{"compound": "As1 Ni2 Se2", "space_group": "P6_3/mmc", "system": "2D sheet, layer count 2", "method": "DFT-r2SCAN", "work function φ [eV]": 5.4}
{"compound": "Cr1 Na1 Se2", "space_group": "R3m", "system": "(11-20) face, 9.3 Å slab", "method": "DFT-PBEsol", "work function φ [eV]": 4.1}